[transition-state theory on rev-vdW-DF2//r2SCAN+rVV10] methylated a-SiO₂ representing SiOCH, with surface densities of 2.8 nm⁻² for Si-CH₃ and 1.4 nm⁻² for OH, Co(CO)3(NO) adsorbed, 1.45 nm² cell, gas at 10 Pa (remark: not checked against measurements; one patch of a glass that a learned potential made; the slab may have a lower form): log10 θ_eq of the intact molecule at 250 °C, neglecting reactions = -9.8